Simulation summary

PET-OMAD-S (machine-learned potential) predicts that Ta3TiVC5 (space group I4mm) has a ΔE$_{f}$ of -0.72 eV per atom.
r²SCAN predicts that Cl substituting for O (site 2 of 4) in LaPO4 (space group P21/c) (1 in 16) (remark: doubtful: it relaxed to a cell whose proportions differ from the given one's by over 8%) has a total magnetization of the cell of 1 μ_B and a highest spin moment of any atom of 0.159 μ_B.